Al(CH3)3* dissociation to Al(CH3)2* and CH3* on Al–Co-terminated CoAl(110) with an adlayer of 14.3 Al atoms nm⁻², supercell area of 0.91 nm²
functional: RPBE//rev-vdW-DF2
remark: an adsorbed state may be short-lived; it may split as it lands; no saddle, as the path falls straight to the products; DFT didn't follow the whole path; the top lies below the separated reactants or products
E_max(proposed path) − E(adsorbed reactant): -0.13 eV

loss of one F atom from adsorbed MoF6 to the Mo(110) surface, leaving MoF5* and F*, at a fluorine precoverage of 7.1 atoms per nm², supercell area of 1.12 nm²
functional: r2SCAN+rVV10//rev-vdW-DF2
remark: the same calculation in rev-vdW-DF2 missed its lab check on clean surfaces' barriers; the layer rearranges into a higher form than its reference, and a lower one may exist; an adsorbed state may be short-lived; no saddle, as the path falls straight to the products; further bonds break past the saddle; the top lies below the separated reactants or products
E_max(proposed path) − E(adsorbed reactant): -0.03 eV

splitting of surface-bound C2H2 into 2 surface-bound CH fragments on iridium(111) with a pre-existing carbon coverage of 3.9 atoms per nm², supercell area of 1.03 nm²
functional: RPBE//rev-vdW-DF2
remark: the search may have missed a lower arrangement of the layer; the barrier may be far too high, as the top wasn't joined to the reactant; no saddle, as the path falls straight to the products
E_max(proposed path) − E(adsorbed reactant): 0.84 eV
energy of the highest point on the proposed reaction path with respect to the isolated adsorbed products: 1.07 eV

reaction AlH3(N(CH3)3)* → AlH2(N(CH3)3)* + H* on Ru(0001) precovered with 13.8 Al per nm², supercell area of 1.02 nm²
functional: rev-vdW-DF2
remark: this method missed its lab check on clean surfaces' barriers; an adsorbed state may be short-lived; the surface itself rearranges; no saddle, as the path falls straight to the products; further bonds break past the saddle; the top lies below the separated reactants or products
E_max(proposed path) − E(adsorbed reactant): -0.02 eV

the reaction MoO2I* → MoOI* + O* on Si-terminated hexagonal MoSi2(10-11)
functional: optB88-vdW//rev-vdW-DF2
remark: the same calculation in rev-vdW-DF2 missed its lab check; no saddle, as the path falls straight to the products
E_max(proposed path) − E(adsorbed reactant): 0.83 eV

surface reaction Ni(CH3C(O)CC(CH3)O)(ads) → Ni(ads) + CH3C(O)CC(CH3)O(ads) on NiAl(110), Al/Ni-terminated
functional: RPBE//rev-vdW-DF2
remark: no saddle was found on the path
E_max(proposed path) − E(adsorbed reactant): 0.43 eV